Computed values

| Crystal | Symmetry | Case | measured | Method | Result |
|---|---|---|---|---|---|
| SrCa2Te3 | P-3m1 | - | - | GGA-PBEsol | n_avg (long-wavelength limit, mean over directions) 2.582; signed birefringence (nε − nω) 0.004 |
| CuCa2O2Cl | R-3m | - | - | GGA-PBEsol | n_avg (long-wavelength limit, mean over directions) 1.995; signed birefringence (nε − nω) -0.109 |
| LiK2OCl | P4/mmm | - | - | GGA-PBEsol | n_avg (long-wavelength limit, mean over directions) 1.679; signed birefringence (nε − nω) -0.057 |
| yttrium indium aluminum nitride YIn2AlN4 | I-4 | - | - | GGA-PBEsol | n_avg (long-wavelength limit, mean over directions) 2.611 |
| Be2Na2PAs | P-6m2 | - | - | GGA-PBEsol | n_avg (long-wavelength limit, mean over directions) 2.818 |
| rubidium potassium selenide Rb3KSe2 | P-4m2 | - | - | GGA-PBEsol | n_avg (long-wavelength limit, mean over directions) 1.844 |
| AlNaSiO4 | I-4 | - | AlNaSiO4 (nepheline, P63): refractive index = 1.537 (at 589 nm), size of the birefringence = 0.004 | GGA-PBEsol | n_avg (long-wavelength limit, mean over directions) 1.554; signed birefringence (nε − nω) 0.010 |
| cadmium zinc sulfide CdZn6S7 | R3m | - | - | GGA-PBEsol | n_avg (long-wavelength limit, mean over directions) 2.485 |
| Ba4SbCl5 | Immm | - | - | r2SCAN meta-GGA | n_avg (long-wavelength limit, mean over directions) 1.921 |
| Y2C3N6 | C2/m | - | - | GGA-PBEsol | n_avg (long-wavelength limit, mean over directions) 2.158 |
| MgSrSF2 | P4mm | - | - | GGA-PBEsol | n_avg (long-wavelength limit, mean over directions) 1.821; signed birefringence (nε − nω) -0.134 |
| AgAlGeSe4 | I-4 | - | - | r2SCAN meta-GGA | n_avg (long-wavelength limit, mean over directions) 2.641 |
| In3Al4P7 | R3m | - | - | GGA-PBEsol | n_avg (long-wavelength limit, mean over directions) 3.050 |
| CuBa2O2I | R-3m | - | - | GGA-PBEsol | n_avg (long-wavelength limit, mean over directions) 2.052; signed birefringence (nε − nω) -0.043 |
| LiLaNCl | R3m | - | - | GGA-PBEsol | n_avg (long-wavelength limit, mean over directions) 2.332; signed birefringence (nε − nω) -0.540 |
| gallium aluminum nitride GaAlN2 | P4/mmm | under uniaxial strain of +1.5% in the [100] direction | - | GGA-PBEsol | n_avg (long-wavelength limit, mean over directions) 2.564 |